DFT results

| Compound | Case | Theory | Remark | Result |
|---|---|---|---|---|
| isolated neutral Br–Te atom pair | lowest electronic state found, relative to the separate atoms | scalar-relativistic r2SCAN | not checked against measurements | interaction energy ΔE_int at 2.2 Å -1.841 eV; interaction energy ΔE_int at 2.4 Å -2.510 eV |
| isolated neutral H–Rh atom pair | lowest electronic state found, relative to the separate atoms | scalar-relativistic PBE0 | not checked against measurements | interaction energy ΔE_int at 0.6 Å 56.70 eV; interaction energy ΔE_int at 0.7 Å 30.77 eV; interaction energy ΔE_int at 0.8 Å 16.50 eV; interaction energy ΔE_int at 0.9 Å 8.285 eV; interaction energy ΔE_int at 1 Å 3.415 eV; interaction energy ΔE_int at 1.1 Å 0.499 eV |
| system of two uncharged Cd atoms in free space | lowest electronic state found, relative to the separate atoms | scalar-relativistic MP2 | not checked against measurements | interaction energy ΔE_int at 1.1 Å 174.3 eV; interaction energy ΔE_int at 1.2 Å 115.3 eV; interaction energy ΔE_int at 1.3 Å 76.24 eV; interaction energy ΔE_int at 1.4 Å 50.00 eV; interaction energy ΔE_int at 1.5 Å 32.96 eV; interaction energy ΔE_int at 1.6 Å 21.68 eV |
| an isolated pair of neutral Te and Os atoms | lowest electronic state found, relative to the separate atoms | scalar-relativistic ωB97M-V | not checked against measurements; lacks spin-orbit coupling, which matters here | interaction energy ΔE_int at 1.2 Å 131.0 eV; interaction energy ΔE_int at 1.3 Å 85.69 eV; interaction energy ΔE_int at 1.4 Å 54.98 eV; interaction energy ΔE_int at 1.5 Å 34.41 eV; interaction energy ΔE_int at 1.6 Å 20.94 eV; interaction energy ΔE_int at 1.8 Å 6.452 eV |
| isolated neutral F–Ar atom pair | lowest electronic state found, relative to the separate atoms | scalar-relativistic CCSD(T) | not checked against measurements | interaction energy ΔE_int at 2.4 Å 0.075 eV |
| an isolated pair of neutral He and Zn atoms | lowest electronic state found, relative to the separate atoms | scalar-relativistic r2SCAN | not checked against measurements | interaction energy ΔE_int at 0.05 Å 11768.3 eV; interaction energy ΔE_int at 0.07 Å 7389.2 eV; interaction energy ΔE_int at 0.1 Å 4340.3 eV; interaction energy ΔE_int at 0.125 Å 3039.3 eV; interaction energy ΔE_int at 0.15 Å 2226.8 eV; interaction energy ΔE_int at 0.2 Å 1287.4 eV |
| isolated neutral H–K atom pair | lowest electronic state found, relative to the separate atoms | scalar-relativistic CCSD(T) | not checked against measurements | interaction energy ΔE_int at 1.3 Å 2.397 eV; interaction energy ΔE_int at 1.4 Å 1.194 eV; interaction energy ΔE_int at 1.5 Å 0.271 eV; interaction energy ΔE_int at 1.6 Å -0.424 eV; interaction energy ΔE_int at 1.8 Å -1.302 eV |
| isolated neutral He–Be atom pair | lowest electronic state found, relative to the separate atoms | scalar-relativistic CCSD(T) | not checked against measurements | interaction energy ΔE_int at 0.05 Å 1801.8 eV; interaction energy ΔE_int at 0.07 Å 1173.6 eV; interaction energy ΔE_int at 0.1 Å 724.4 eV; interaction energy ΔE_int at 0.125 Å 527.8 eV; interaction energy ΔE_int at 0.15 Å 404.0 eV; interaction energy ΔE_int at 0.2 Å 260.7 eV |
| isolated neutral Na–Zr atom pair | lowest electronic state found, relative to the separate atoms | scalar-relativistic LDA | not checked against measurements | interaction energy ΔE_int at 1.8 Å 3.232 eV; interaction energy ΔE_int at 2 Å 1.264 eV; interaction energy ΔE_int at 2.2 Å 0.191 eV; interaction energy ΔE_int at 2.4 Å -0.441 eV; interaction energy ΔE_int at 2.6 Å -0.794 eV; interaction energy ΔE_int at 2.8 Å -0.999 eV |
| system of two uncharged He atoms in free space | lowest electronic state found, relative to the separate atoms | scalar-relativistic CCSD(T) | the same calculation in r2SCAN missed its lab check on noble gases' repulsion below 80 eV | interaction energy ΔE_int at 0.7 Å 12.98 eV; interaction energy ΔE_int at 0.8 Å 8.821 eV; interaction energy ΔE_int at 0.9 Å 5.950 eV; interaction energy ΔE_int at 1 Å 3.986 eV; interaction energy ΔE_int at 1.1 Å 2.654 eV; interaction energy ΔE_int at 1.2 Å 1.756 eV |
| isolated neutral C–Zr atom pair | lowest electronic state found, relative to the separate atoms | scalar-relativistic LDA | not checked against measurements | interaction energy ΔE_int at 0.9 Å 59.54 eV; interaction energy ΔE_int at 1 Å 32.49 eV; interaction energy ΔE_int at 1.1 Å 15.92 eV; interaction energy ΔE_int at 1.2 Å 6.029 eV; interaction energy ΔE_int at 1.3 Å 0.135 eV; interaction energy ΔE_int at 1.4 Å -3.340 eV |
| isolated neutral Ca–Br atom pair | lowest electronic state found, relative to the separate atoms | scalar-relativistic MP2 | not checked against measurements; less sure, as one determinant describes the pair poorly | interaction energy ΔE_int at 1.2 Å 59.12 eV |